Computed values

crystal	space group	system	theory	remark	result
Sc2(CN2)3	R-3c	Zr_Sc defect	r2SCAN with HSE06 band edges	further charges may be stable	zero phonon line (hole capture at charge -1) 3.57 eV; relaxation energy (hole capture at charge -1) 1.37 eV; mean phonon energy (hole capture at charge -1) 79 meV; classical barrier to nonradiative capture (hole capture at charge -1) 0.88 eV; emission peak if radiative (hole capture at charge -1) 2.20 eV; emission width at 300 K (hole capture at charge -1) 0.81 eV
GaAl4P5	Imm2	V_P defect, 2b (0, 0.5, 0.75)	r2SCAN with HSE06 band edges	further charges may be stable	zero phonon line (hole capture at charge -1) 1.61 eV; relaxation energy (hole capture at charge -1) 0.46 eV; mean phonon energy (hole capture at charge -1) 23 meV; lower bound on the Huang Rhys factor (hole capture at charge -1) 20.5; classical barrier to nonradiative capture (hole capture at charge -1) 0.71 eV; emission peak if radiative (hole capture at charge -1) 1.15 eV